| compound | space group | case | functional | remark | formation enthalpy [eV] |
|---|---|---|---|---|---|
| InGa2AlO6 | R3 | neutral In vacancy, 40-atom cell, from the pure elements | WC | doubtful: it includes the strain energy of another functional's geometry | 7.98 |
| Ni2AuInBi | P3m1 | neutral Bi-on-Ni antisite (next to 3 Au, 3 Bi, 2 In and 3 Ni), 30-atom cell, from the pure elements | DFT (PBEsol) | - | 2.30 |
| YSc5N6 | P-3m1, #164 | V_{N}⁰ (site 3 of 3), 36-atom cell, μ_i = μ_i(pure element) | DFT (PBE) | doubtful: it includes the strain energy of another functional's geometry | 3.16 |
| YGa2 | P6/mmm, #191 | V_{Y}⁰, in the gallium-rich limit, using a cell of 24 atoms | PET-MAD-S 1.6 (machine-learned potential) | - | 1.16 |
| Zn2Hg2S3Se | Pmm2, #25 | V_{Se}⁰, 32-atom cell, μ_i = μ_i(pure element) | DFT (PBE) | - | 1.49 |
| Hf4WC5 | R-3m, #166 | V_{Hf}⁰ (site 1 of 2), 30-atom cell, μ_i = μ_i(pure element) | DFT (PBEsol) | - | 7.69 |
| CuCo2S4 | I41/amd, #141 | V_{Cu}⁰, 28-atom cell, μ_i = μ_i(pure element) | PET-OMat-S (machine-learned potential) | - | 1.35 |
| ScInN2 | R-3m, #166 | V_{In}⁰, 28-atom cell, μ_i = μ_i(pure element) | DFT (PBEsol) | doubtful | 4.76 |
| Ni4AuCuSn2 | R-3m, #166 | Au_{Ni}⁰ (next to 1 Au, 3 Cu, 6 Ni and 4 Sn), 32-atom cell, μ_i = μ_i(pure element) | DFT-LDA | doubtful: it includes the strain energy of another functional's geometry | 0.43 |
| L12 Mg3In | - | In_{i}⁰, in the indium-rich limit, using a cell of 32 atoms | MACE-MPA-0 (machine-learned potential) | - | 1.87 |
| CdSnTe2 | P2/m, #10 | Cd_{Te}⁰ (site 2 of 4), 24-atom cell, μ_i = μ_i(pure element) | DFT (PBE) | - | 1.23 |
| WNbTe4 | - | V_{Nb}⁰ in a sheet, 36-atom cell, μ_i = μ_i(pure element) | SevenNet-l3i5 (machine-learned potential) | - | 2.05 |
| TaMoSe3Te | P3m1, #156 | Te_{Se}⁰ (site 3 of 3), 24-atom cell, μ_i = μ_i(pure element) | DFT-LDA | doubtful: it includes the strain energy of another functional's geometry | 0.48 |
| TiSiN2O | Cc, #9 | V_{Si}⁰, 30-atom cell, μ_i = μ_i(pure element) | SevenNet-l3i5 (machine-learned potential) | - | 9.24 |
| Ge2SSe3 | - | V_{Se}⁰ (site 3 of 3) in a sheet, 36-atom cell, μ_i = μ_i(pure element) | DFT (PBEsol) | - | 0.05 |
| CoNi2S4 | I41/amd | neutral Ni-on-Co antisite, 28-atom cell, from the pure elements | PW91 | doubtful: it includes the strain energy of another functional's geometry | 0.06 |